Task: estimate the r2SCAN+rVV10 result for TaFe2S3 in P2_1/m.
Answer: Φ_monolayer 4.95 eV, M_tot (monolayer) 4.95 μB per formula unit, geometric thickness of one layer (without vdW radii) 3.36 Å, centre-to-centre layer separation in the crystal 6.01 Å and shortest interlayer contact 3.48 Å

Q: What does r2SCAN+rVV10 give for CrP2Se6 in R3?
A: The Φ_monolayer is 6.01 eV, the M_tot (monolayer) is 2 μB per formula unit, the geometric thickness of one layer (without vdW radii) is 3.37 Å, the layer strain upon isolation from the bulk is 0.0 %, the centre-to-centre layer separation in the crystal is 6.65 Å and the shortest interlayer contact is 3.83 Å.